Relaxed structures from a DFT study of these cases:
- a 2-atom Ni cluster on bare RuO2(110)
- a single Ni adatom on bare RuO2(110)
- a 3-atom Ni cluster on bare RuO2(110)
- a 4-atom Ni cluster on bare RuO2(110)
- a 5-atom Ni cluster on bare RuO2(110)
- a 6-atom Ni cluster on bare RuO2(110)

They can include metastable forms and reference structures, such as a clean host or a free molecule. Learned potentials proposed many of the starting structures, and made any amorphous part.

A slab (Ni6O72Ru36, net moment 8.1 μB), relaxed in PBEsol with the first 36 atoms held:
114
Lattice="11.253 0 0 -4.1649 10.4539 0 0 0 27.3" pbc="T T F"
O 0 0 2
O 8.684 1.742 2
O 6.114 3.484 2
O 3.544 5.227 2
O 0.975 6.969 2
O -1.595 8.711 2
O 2.367 0.725 3.229
Ru 4.342 0.871 3.229
Ru 9.968 0.871 3.229
O 6.316 1.017 3.229
O -0.202 2.467 3.229
Ru 1.772 2.613 3.229
Ru 7.399 2.613 3.229
O 3.747 2.759 3.229
O 8.481 4.21 3.229
Ru -0.797 4.356 3.229
Ru 4.829 4.356 3.229
O 1.177 4.502 3.229
O 5.912 5.952 3.229
Ru 2.259 6.098 3.229
Ru 7.886 6.098 3.229
O -1.393 6.244 3.229
O 3.342 7.694 3.229
Ru -0.31 7.84 3.229
Ru 5.316 7.84 3.229
O 7.291 7.986 3.229
O 0.772 9.437 3.229
Ru -2.88 9.582 3.229
Ru 2.747 9.582 3.229
O 4.721 9.728 3.229
O 0 0 4.457
O 8.684 1.742 4.457
O 6.114 3.484 4.457
O 3.544 5.227 4.457
O 0.975 6.969 4.457
O -1.595 8.711 4.457
O 4.317 0.865 5.106
O 1.757 2.611 5.109
O -0.796 4.346 5.111
O 7.903 6.085 5.104
O 5.323 7.83 5.101
O 2.737 9.582 5.102
Ru 3.042 1.739 6.316
Ru 0.481 3.478 6.325
Ru -2.073 5.217 6.319
Ru 6.608 6.963 6.298
Ru 4.03 8.707 6.297
Ru 1.45 10.453 6.304
O 1.96 0.131 6.394
O 6.706 1.602 6.36
Ru 8.672 1.738 6.393
O -0.609 1.874 6.394
O 4.141 3.337 6.361
Ru 6.106 3.481 6.406
O 8.075 3.619 6.384
O 1.577 5.078 6.363
Ru 3.547 5.218 6.386
O 5.514 5.36 6.367
O -0.994 6.827 6.378
Ru 0.978 6.96 6.4
O 2.944 7.102 6.37
O 7.684 8.572 6.372
Ru -1.6 8.708 6.409
O 0.373 8.84 6.389
O 5.112 10.312 6.365
Ru 7.079 10.45 6.419
O 4.33 0.886 7.526
O 7.895 6.088 7.521
O 5.34 7.834 7.497
O 2.744 9.6 7.495
O 1.761 2.613 7.551
O -0.789 4.352 7.562
O 8.653 1.741 8.315
O 6.081 3.465 8.343
O 3.55 5.175 8.303
O 0.942 6.893 8.327
O -1.632 8.693 8.344
O 7.074 10.43 8.367
O 3.356 7.682 9.298
Ru 4.282 0.914 9.422
Ru 1.723 2.612 9.422
Ru -0.785 4.322 9.441
Ru 7.903 6.046 9.387
Ru 5.34 7.77 9.415
O 0.747 9.454 9.431
Ru 2.732 9.552 9.414
O 4.702 9.668 9.435
O 6.25 0.989 9.527
O 5.956 5.93 9.508
Ru -0.34 7.77 9.54
O 2.311 0.757 9.579
Ru 9.913 0.878 9.584
O -0.239 2.451 9.618
Ru 7.372 2.586 9.607
O 3.675 2.748 9.637
O 8.511 4.183 9.58
Ru 4.805 4.37 9.624
Ru 2.306 6.074 9.562
O -1.401 6.183 9.588
O 7.314 7.898 9.586
Ru -2.903 9.554 9.631
O 1.179 4.489 9.65
O 6.092 3.474 10.653
O 1.129 7.141 10.758
O -1.472 8.841 10.811
O 6.892 10.238 10.782
O 8.459 1.503 10.878
O 3.732 5.514 10.893
Ni 0.221 9.611 11.235
Ni 5.323 9.316 11.347
Ni 7.473 0.093 11.585
Ni 4.251 7.119 11.595
Ni 2.234 8.373 11.569
Ni 3.9 8.851 13.059

A slab (Ni6O72Ru36, net moment 1.2 μB), relaxed in PBEsol with the first 36 atoms held:
114
Lattice="11.253 0 0 -4.1649 10.4539 0 0 0 27.3" pbc="T T F"
O 0 0 2
O 8.684 1.742 2
O 6.114 3.484 2
O 3.544 5.227 2
O 0.975 6.969 2
O -1.595 8.711 2
O 2.367 0.725 3.229
Ru 4.342 0.871 3.229
Ru 9.968 0.871 3.229
O 6.316 1.017 3.229
O -0.202 2.467 3.229
Ru 1.772 2.613 3.229
Ru 7.399 2.613 3.229
O 3.747 2.759 3.229
O 8.481 4.21 3.229
Ru -0.797 4.356 3.229
Ru 4.829 4.356 3.229
O 1.177 4.502 3.229
O 5.912 5.952 3.229
Ru 2.259 6.098 3.229
Ru 7.886 6.098 3.229
O -1.393 6.244 3.229
O 3.342 7.694 3.229
Ru -0.31 7.84 3.229
Ru 5.316 7.84 3.229
O 7.291 7.986 3.229
O 0.772 9.437 3.229
Ru -2.88 9.582 3.229
Ru 2.747 9.582 3.229
O 4.721 9.728 3.229
O 0 0 4.457
O 8.684 1.742 4.457
O 6.114 3.484 4.457
O 3.544 5.227 4.457
O 0.975 6.969 4.457
O -1.595 8.711 4.457
O 4.335 0.885 5.099
O 1.757 2.629 5.104
O -0.797 4.369 5.111
O 7.902 6.105 5.111
O 5.346 7.848 5.107
O 2.761 9.585 5.1
Ru 5.627 0.006 6.29
Ru 3.051 1.75 6.296
Ru 0.48 3.497 6.319
Ru -2.076 5.236 6.325
Ru 6.614 6.975 6.321
Ru 4.048 8.713 6.302
Ru 0.008 0.006 6.408
O 1.976 0.14 6.368
O 6.716 1.611 6.372
Ru 8.681 1.755 6.402
O -0.599 1.887 6.375
O 4.145 3.352 6.369
Ru 6.112 3.496 6.386
O 8.082 3.636 6.36
O 1.587 5.094 6.388
Ru 3.556 5.233 6.409
O 5.519 5.376 6.357
O -0.983 6.838 6.397
Ru 0.99 6.975 6.394
O 2.957 7.11 6.356
O 7.699 8.582 6.399
Ru -1.584 8.717 6.421
O 0.383 8.854 6.359
O 5.122 10.328 6.394
O 4.318 0.876 7.495
O 1.765 2.626 7.519
O 5.323 7.818 7.539
O 2.747 9.563 7.483
O -0.804 4.361 7.561
O 7.897 6.1 7.552
O 0.049 0.029 8.339
O 8.725 1.837 8.329
O 6.115 3.554 8.302
O 3.589 5.257 8.349
O 1.023 6.978 8.315
O -1.564 8.741 8.369
O 6.312 1.056 9.268
Ru 4.328 0.952 9.414
Ru 1.764 2.667 9.387
Ru -0.805 4.397 9.441
Ru 7.942 6.113 9.422
Ru 5.384 7.812 9.445
Ru 2.778 9.66 9.385
O 4.763 9.731 9.41
Ru 10.013 0.951 9.535
O 3.71 2.787 9.503
O 0.811 9.511 9.453
O 2.355 0.817 9.588
O -0.184 2.538 9.587
Ru 7.354 2.658 9.563
Ru 4.866 4.344 9.634
O 1.152 4.527 9.556
Ru 2.278 6.107 9.61
O -1.347 6.27 9.613
Ru -0.234 7.838 9.588
O 3.401 7.75 9.633
O 7.355 7.967 9.561
Ru -2.849 9.618 9.626
O 8.486 4.24 9.662
O 5.991 5.975 9.66
O 8.557 1.611 10.75
O 3.565 5.226 10.657
O -1.399 8.921 10.78
O 6.969 10.33 10.809
O 5.927 3.18 10.912
O 1.207 7.193 10.879
Ni 5.287 9.541 11.242
Ni 0.176 9.832 11.317
Ni 2.475 8.516 11.45
Ni 7.482 0.353 11.539
Ni 5.441 1.548 11.604
Ni 1.695 10.123 12.951

A slab (Ni6O72Ru36, net moment 6.2 μB), relaxed in PBEsol with the first 36 atoms held:
114
Lattice="11.253 0 0 -4.1649 10.4539 0 0 0 27.3" pbc="T T F"
O 0 0 2
O 8.684 1.742 2
O 6.114 3.484 2
O 3.544 5.227 2
O 0.975 6.969 2
O -1.595 8.711 2
O 2.367 0.725 3.229
Ru 4.342 0.871 3.229
Ru 9.968 0.871 3.229
O 6.316 1.017 3.229
O -0.202 2.467 3.229
Ru 1.772 2.613 3.229
Ru 7.399 2.613 3.229
O 3.747 2.759 3.229
O 8.481 4.21 3.229
Ru -0.797 4.356 3.229
Ru 4.829 4.356 3.229
O 1.177 4.502 3.229
O 5.912 5.952 3.229
Ru 2.259 6.098 3.229
Ru 7.886 6.098 3.229
O -1.393 6.244 3.229
O 3.342 7.694 3.229
Ru -0.31 7.84 3.229
Ru 5.316 7.84 3.229
O 7.291 7.986 3.229
O 0.772 9.437 3.229
Ru -2.88 9.582 3.229
Ru 2.747 9.582 3.229
O 4.721 9.728 3.229
O 0 0 4.457
O 8.684 1.742 4.457
O 6.114 3.484 4.457
O 3.544 5.227 4.457
O 0.975 6.969 4.457
O -1.595 8.711 4.457
O 4.342 0.861 5.113
O 1.786 2.599 5.108
O -0.795 4.337 5.101
O 7.861 6.093 5.102
O 5.292 7.838 5.109
O 2.741 9.573 5.114
Ru 3.064 1.737 6.324
Ru 0.49 3.472 6.303
Ru 9.166 5.222 6.296
Ru 6.583 6.96 6.307
O 7.681 8.558 6.345
Ru 4.024 8.707 6.33
Ru 1.461 10.447 6.325
O 1.965 0.13 6.386
O 6.717 1.594 6.368
Ru 8.686 1.731 6.392
O -0.597 1.867 6.38
O 4.144 3.341 6.371
Ru 6.114 3.472 6.408
O 8.083 3.613 6.382
O 1.563 5.085 6.363
Ru 3.531 5.22 6.399
O 5.503 5.351 6.397
O -1.004 6.825 6.355
Ru 0.958 6.968 6.41
O 2.932 7.1 6.397
Ru -1.606 8.704 6.379
O 0.363 8.846 6.385
O 5.118 10.306 6.363
Ru 7.09 10.437 6.405
O 1.787 2.616 7.538
O -0.784 4.345 7.494
O 7.865 6.104 7.501
O 4.348 0.865 7.552
O 5.322 7.858 7.553
O 2.736 9.576 7.553
O 8.667 1.666 8.317
O 6.068 3.417 8.338
O 3.508 5.185 8.338
O 0.969 6.934 8.338
O -1.639 8.691 8.314
O 7.063 10.384 8.322
O 8.438 4.17 9.345
Ru 4.333 0.821 9.426
Ru 1.765 2.562 9.417
Ru -0.864 4.299 9.406
Ru 7.841 6.062 9.404
O -1.46 6.173 9.365
Ru 5.27 7.813 9.437
Ru 2.69 9.534 9.427
O 2.392 0.715 9.53
O -0.183 2.424 9.48
O 5.871 5.962 9.535
O 3.33 7.688 9.497
Ru -0.435 7.804 9.548
Ru 9.956 0.825 9.609
O 6.292 0.939 9.649
Ru 7.38 2.507 9.56
O 3.728 2.689 9.611
Ru 4.807 4.327 9.608
Ru 2.283 6.086 9.576
O 0.715 9.393 9.576
Ru -2.835 9.573 9.608
O 4.647 9.682 9.633
O 1.142 4.439 9.7
O 7.276 7.946 9.765
O 0.033 0.01 10.66
O 3.551 5.224 10.685
O 8.856 1.919 10.847
O 6.147 3.547 10.798
O 0.881 6.906 10.864
Ni 7.744 4.37 11.222
Ni 0.213 5.104 11.333
Ni -2.936 7.635 11.291
Ni 9.833 3.345 11.571
Ni -0.516 7.346 11.94
Ni -1.927 5.503 12.354
O -2.048 7.242 12.784

A slab (Ni6O72Ru36, net moment 0.3 μB), relaxed in r2SCAN+rVV10 with the first 36 atoms held:
114
Lattice="11.253 0 0 -4.1649 10.4539 0 0 0 27.3" pbc="T T F"
O 0 0 2
O 8.684 1.742 2
O 6.114 3.484 2
O 3.544 5.227 2
O 0.975 6.969 2
O -1.595 8.711 2
O 2.367 0.725 3.229
Ru 4.342 0.871 3.229
Ru 9.968 0.871 3.229
O 6.316 1.017 3.229
O -0.202 2.467 3.229
Ru 1.772 2.613 3.229
Ru 7.399 2.613 3.229
O 3.747 2.759 3.229
O 8.481 4.21 3.229
Ru -0.797 4.356 3.229
Ru 4.829 4.356 3.229
O 1.177 4.502 3.229
O 5.912 5.952 3.229
Ru 2.259 6.098 3.229
Ru 7.886 6.098 3.229
O -1.393 6.244 3.229
O 3.342 7.694 3.229
Ru -0.31 7.84 3.229
Ru 5.316 7.84 3.229
O 7.291 7.986 3.229
O 0.772 9.437 3.229
Ru -2.88 9.582 3.229
Ru 2.747 9.582 3.229
O 4.721 9.728 3.229
O 0 0 4.457
O 8.684 1.742 4.457
O 6.114 3.484 4.457
O 3.544 5.227 4.457
O 0.975 6.969 4.457
O -1.595 8.711 4.457
O 4.353 0.867 5.098
O 1.79 2.604 5.092
O -0.797 4.356 5.087
O 7.868 6.107 5.093
O 5.305 7.843 5.098
O 2.747 9.582 5.103
Ru 5.63 -0.001 6.331
Ru 3.059 1.74 6.328
Ru 0.496 3.472 6.299
Ru 9.162 5.239 6.299
Ru 6.6 6.971 6.328
Ru 4.028 8.712 6.331
Ru 0 -0.001 6.428
O 1.974 0.146 6.389
O 6.707 1.598 6.389
Ru 8.686 1.744 6.404
O -0.593 1.884 6.365
O 4.138 3.339 6.397
Ru 6.113 3.485 6.441
O 8.087 3.632 6.375
O 1.572 5.079 6.375
Ru 3.545 5.226 6.441
O 5.52 5.372 6.398
O -1.001 6.827 6.365
Ru 0.972 6.967 6.404
O 2.951 7.113 6.389
O 7.684 8.565 6.389
Ru -1.595 8.712 6.428
O 0.379 8.86 6.382
O 5.115 10.305 6.382
O 1.786 2.606 7.542
O -0.798 4.356 7.475
O 7.873 6.106 7.542
O 4.354 0.868 7.578
O 5.304 7.843 7.578
O 2.747 9.582 7.595
O 8.657 1.705 8.322
O 1 7.006 8.322
O 6.098 3.472 8.399
O 3.561 5.239 8.398
O -1.589 8.724 8.369
O 7.081 10.44 8.369
Ru 4.381 0.853 9.432
O -0.204 2.466 9.42
Ru -0.797 4.355 9.359
O -1.39 6.245 9.423
Ru 5.277 7.858 9.432
Ru 1.825 2.563 9.487
O 8.465 4.234 9.468
O 1.194 4.477 9.467
Ru 7.833 6.148 9.488
Ru 2.747 9.582 9.453
O 2.434 0.687 9.63
Ru 9.94 0.872 9.612
Ru 7.425 2.583 9.627
Ru 2.234 6.128 9.627
Ru -0.282 7.84 9.612
O 7.224 8.024 9.63
Ru -2.88 9.583 9.635
O 6.339 0.997 9.712
O 3.797 2.713 9.662
Ru 4.829 4.356 9.688
O 5.861 5.999 9.661
O 3.32 7.714 9.712
O 0.796 9.43 9.704
O 4.698 9.735 9.705
O 0.088 0.188 10.892
O 8.873 1.987 10.928
O 6.367 3.671 10.892
O 3.291 5.04 10.891
O 0.785 6.725 10.927
O -1.683 8.524 10.892
Ni 1.579 4.153 11.389
Ni 8.079 4.558 11.39
Ni -0.945 3.157 11.458
Ni -0.653 5.556 11.456
Ni 0.931 1.705 11.567
Ni -2.526 7.007 11.567

A slab (Ni6O72Ru36, net moment 0.2 μB), relaxed in RPBE with the first 36 atoms held:
114
Lattice="11.253 0 0 -4.1649 10.4539 0 0 0 27.3" pbc="T T F"
O 0 0 2
O 8.684 1.742 2
O 6.114 3.484 2
O 3.544 5.227 2
O 0.975 6.969 2
O -1.595 8.711 2
O 2.367 0.725 3.229
Ru 4.342 0.871 3.229
Ru 9.968 0.871 3.229
O 6.316 1.017 3.229
O -0.202 2.467 3.229
Ru 1.772 2.613 3.229
Ru 7.399 2.613 3.229
O 3.747 2.759 3.229
O 8.481 4.21 3.229
Ru -0.797 4.356 3.229
Ru 4.829 4.356 3.229
O 1.177 4.502 3.229
O 5.912 5.952 3.229
Ru 2.259 6.098 3.229
Ru 7.886 6.098 3.229
O -1.393 6.244 3.229
O 3.342 7.694 3.229
Ru -0.31 7.84 3.229
Ru 5.316 7.84 3.229
O 7.291 7.986 3.229
O 0.772 9.437 3.229
Ru -2.88 9.582 3.229
Ru 2.747 9.582 3.229
O 4.721 9.728 3.229
O 0 0 4.457
O 8.684 1.742 4.457
O 6.114 3.484 4.457
O 3.544 5.227 4.457
O 0.975 6.969 4.457
O -1.595 8.711 4.457
O 4.356 0.865 5.147
O 1.789 2.603 5.142
O -0.797 4.356 5.14
O 7.87 6.108 5.142
O 5.302 7.846 5.147
O 2.747 9.582 5.147
O 6.71 1.605 6.445
Ru 3.066 1.74 6.396
Ru 8.684 1.746 6.444
O -0.594 1.881 6.425
Ru 0.495 3.475 6.375
O 8.082 3.631 6.437
O 1.576 5.08 6.438
Ru 9.163 5.236 6.375
O -1.001 6.83 6.425
Ru 0.974 6.965 6.444
Ru 6.592 6.971 6.396
O 2.948 7.106 6.445
Ru 4.024 8.712 6.397
O 0.376 8.855 6.435
O 5.117 10.31 6.435
Ru 1.469 10.452 6.397
O 1.97 0.141 6.452
O 4.148 3.346 6.472
Ru 6.114 3.485 6.509
Ru 3.544 5.226 6.509
O 5.511 5.365 6.472
O 7.688 8.57 6.452
Ru -1.593 8.713 6.48
Ru 7.086 10.452 6.48
O 1.812 2.613 7.643
O -0.797 4.356 7.595
O 7.846 6.098 7.643
O 4.36 0.867 7.667
O 5.298 7.844 7.667
O 2.747 9.582 7.695
O 8.651 1.713 8.384
O 1.007 6.998 8.385
O 6.107 3.478 8.517
O 3.551 5.232 8.517
O -1.587 8.722 8.459
O 7.08 10.443 8.459
O -0.2 2.474 9.463
Ru -0.798 4.355 9.54
O -1.395 6.237 9.462
Ru 4.39 0.844 9.565
Ru 1.793 2.55 9.621
Ru 7.865 6.161 9.621
Ru 5.268 7.867 9.565
Ru 2.746 9.582 9.596
O 2.437 0.694 9.716
Ru 9.929 0.926 9.73
O 8.487 4.246 9.652
O 1.171 4.465 9.652
Ru -0.271 7.785 9.73
O 7.22 8.017 9.716
Ru -2.88 9.582 9.745
O 6.345 1 9.847
Ru 7.469 2.575 9.782
O 3.78 2.697 9.793
Ru 4.829 4.355 9.83
O 5.878 6.014 9.793
Ru 2.189 6.136 9.782
O 3.313 7.711 9.846
O 0.791 9.42 9.832
O 4.702 9.745 9.832
O 0.1 0.223 10.982
O 6.359 3.651 11.028
O 3.299 5.06 11.027
O -1.696 8.488 10.982
O 8.9 1.961 11.151
O 0.758 6.75 11.15
Ni 1.599 4.084 11.626
Ni 8.057 4.627 11.626
Ni 0.807 1.745 11.809
Ni -1.073 3.216 11.844
Ni -0.522 5.496 11.844
Ni -2.403 6.965 11.809

A slab (Ni6O72Ru36, net moment 1.3 μB), relaxed in r2SCAN+rVV10 with the first 36 atoms held:
114
Lattice="11.253 0 0 -4.1649 10.4539 0 0 0 27.3" pbc="T T F"
O 0 0 2
O 8.684 1.742 2
O 6.114 3.484 2
O 3.544 5.227 2
O 0.975 6.969 2
O -1.595 8.711 2
O 2.367 0.725 3.229
Ru 4.342 0.871 3.229
Ru 9.968 0.871 3.229
O 6.316 1.017 3.229
O -0.202 2.467 3.229
Ru 1.772 2.613 3.229
Ru 7.399 2.613 3.229
O 3.747 2.759 3.229
O 8.481 4.21 3.229
Ru -0.797 4.356 3.229
Ru 4.829 4.356 3.229
O 1.177 4.502 3.229
O 5.912 5.952 3.229
Ru 2.259 6.098 3.229
Ru 7.886 6.098 3.229
O -1.393 6.244 3.229
O 3.342 7.694 3.229
Ru -0.31 7.84 3.229
Ru 5.316 7.84 3.229
O 7.291 7.986 3.229
O 0.772 9.437 3.229
Ru -2.88 9.582 3.229
Ru 2.747 9.582 3.229
O 4.721 9.728 3.229
O 0 0 4.457
O 8.684 1.742 4.457
O 6.114 3.484 4.457
O 3.544 5.227 4.457
O 0.975 6.969 4.457
O -1.595 8.711 4.457
O 4.342 0.878 5.095
O 1.766 2.624 5.097
O -0.795 4.367 5.102
O 7.894 6.106 5.101
O 5.332 7.849 5.1
O 2.754 9.584 5.097
Ru 5.631 0.002 6.322
Ru 3.057 1.742 6.316
Ru 0.486 3.492 6.328
Ru -2.079 5.234 6.331
Ru 6.608 6.978 6.33
Ru 4.035 8.72 6.326
Ru 0.007 0.004 6.419
O 1.982 0.147 6.376
O 6.711 1.602 6.383
Ru 8.683 1.752 6.409
O -0.59 1.894 6.379
O 4.141 3.341 6.382
Ru 6.113 3.494 6.411
O 8.088 3.642 6.369
O 1.58 5.082 6.397
Ru 3.554 5.232 6.427
O 5.523 5.384 6.368
O -0.993 6.828 6.405
Ru 0.986 6.975 6.419
O 2.959 7.117 6.375
O 7.69 8.57 6.401
Ru -1.586 8.716 6.434
O 0.386 8.859 6.376
O 5.115 10.318 6.394
O 4.325 0.865 7.534
O 2.738 9.563 7.538
O 1.766 2.62 7.558
O -0.802 4.357 7.585
O 7.889 6.09 7.583
O 5.316 7.834 7.565
O 0.045 0.022 8.35
O 8.721 1.823 8.331
O 6.119 3.544 8.33
O 1.009 6.973 8.34
O 3.591 5.249 8.372
O -1.57 8.728 8.384
O 6.31 1.043 9.36
Ru 1.765 2.658 9.41
Ru -0.799 4.383 9.444
Ru 7.926 6.095 9.436
Ru 4.321 0.935 9.451
Ru 5.385 7.781 9.452
Ru 2.786 9.632 9.466
O 4.785 9.728 9.458
O 2.335 0.789 9.635
Ru 10.011 0.941 9.565
Ru 7.376 2.642 9.585
O 3.712 2.784 9.554
O 1.158 4.53 9.621
Ru -0.264 7.826 9.617
O 7.354 7.96 9.619
O 0.787 9.486 9.587
O -0.189 2.521 9.662
O 8.492 4.224 9.724
Ru 4.843 4.334 9.684
O 5.976 5.937 9.731
Ru 2.284 6.103 9.654
O -1.363 6.253 9.675
O 3.407 7.714 9.658
Ru -2.866 9.605 9.652
O 8.582 1.625 10.823
O 3.552 5.213 10.778
O 5.962 3.207 10.928
O 1.18 7.163 10.93
O -1.432 8.882 10.87
O 6.923 10.311 10.882
Ni 5.312 9.428 11.353
Ni 2.44 8.475 11.536
Ni 0.048 9.918 11.452
Ni 7.543 0.323 11.605
Ni 5.448 1.549 11.679
Ni 1.709 10.147 12.992

A slab (Ni6O72Ru36, net moment 0.7 μB), relaxed in RPBE with the first 36 atoms held:
114
Lattice="11.253 0 0 -4.1649 10.4539 0 0 0 27.3" pbc="T T F"
O 0 0 2
O 8.684 1.742 2
O 6.114 3.484 2
O 3.544 5.227 2
O 0.975 6.969 2
O -1.595 8.711 2
O 2.367 0.725 3.229
Ru 4.342 0.871 3.229
Ru 9.968 0.871 3.229
O 6.316 1.017 3.229
O -0.202 2.467 3.229
Ru 1.772 2.613 3.229
Ru 7.399 2.613 3.229
O 3.747 2.759 3.229
O 8.481 4.21 3.229
Ru -0.797 4.356 3.229
Ru 4.829 4.356 3.229
O 1.177 4.502 3.229
O 5.912 5.952 3.229
Ru 2.259 6.098 3.229
Ru 7.886 6.098 3.229
O -1.393 6.244 3.229
O 3.342 7.694 3.229
Ru -0.31 7.84 3.229
Ru 5.316 7.84 3.229
O 7.291 7.986 3.229
O 0.772 9.437 3.229
Ru -2.88 9.582 3.229
Ru 2.747 9.582 3.229
O 4.721 9.728 3.229
O 0 0 4.457
O 8.684 1.742 4.457
O 6.114 3.484 4.457
O 3.544 5.227 4.457
O 0.975 6.969 4.457
O -1.595 8.711 4.457
O 4.333 0.874 5.146
O 1.756 2.617 5.147
O -0.8 4.361 5.15
O 7.899 6.099 5.147
O 5.338 7.845 5.145
O 2.751 9.58 5.144
Ru 5.623 0.001 6.39
O 1.972 0.141 6.448
O 6.706 1.602 6.433
Ru 3.051 1.743 6.39
O 4.137 3.344 6.428
Ru 0.476 3.489 6.403
Ru 6.107 3.491 6.446
O 8.081 3.632 6.429
O 1.577 5.085 6.449
Ru -2.078 5.229 6.399
O 5.516 5.375 6.432
Ru 6.613 6.971 6.398
O 2.953 7.108 6.436
Ru 4.042 8.711 6.385
O 0.38 8.853 6.443
Ru 0.001 0.001 6.486
Ru 8.673 1.748 6.472
O -0.606 1.883 6.457
Ru 3.548 5.227 6.481
O -0.992 6.83 6.457
Ru 0.983 6.969 6.465
O 7.693 8.573 6.462
Ru -1.59 8.714 6.49
O 5.116 10.32 6.454
O 4.314 0.878 7.642
O 2.761 9.571 7.62
O 1.76 2.621 7.654
O -0.812 4.355 7.688
O 7.9 6.091 7.675
O 5.332 7.825 7.652
O 8.685 1.794 8.444
O 6.097 3.508 8.399
O 0.995 6.948 8.426
O 0.014 0.004 8.466
O 3.562 5.213 8.458
O -1.599 8.718 8.475
O 6.284 0.987 9.518
O 0.797 9.449 9.523
Ru 4.317 0.866 9.628
Ru 1.744 2.643 9.55
Ru -0.849 4.391 9.601
Ru 7.961 6.053 9.576
Ru 5.376 7.761 9.587
Ru 2.758 9.569 9.577
Ru 9.97 0.929 9.703
Ru 7.303 2.607 9.737
O 3.694 2.736 9.719
O 3.407 7.689 9.674
Ru -0.248 7.858 9.739
O 4.756 9.685 9.667
O 2.317 0.776 9.758
O -0.21 2.519 9.753
Ru 4.858 4.294 9.79
O 1.123 4.511 9.766
O 5.995 5.927 9.793
Ru 2.278 6.116 9.765
O 7.345 7.915 9.763
Ru -2.874 9.579 9.787
O 8.444 4.171 9.889
O -1.339 6.281 9.867
O 3.57 5.215 10.833
O 8.496 1.557 10.981
O -1.391 8.941 11.027
O 6.939 10.334 11.018
O 1.181 7.223 11.083
O 5.926 3.208 11.153
Ni 5.297 9.47 11.543
Ni 7.391 0.335 11.896
Ni 5.333 1.626 11.94
Ni 1.889 8.753 11.915
Ni -0.129 10.025 11.923
Ni 1.554 10.417 13.525
